Calculated properties

- Cu3AgNi (Imm2), +3% (001) biaxial strain: EAM (force field) atomic volume 13 Å³/atom
- KRbSnCl6 (P3m1): LDA atomic volume 26 Å³/atom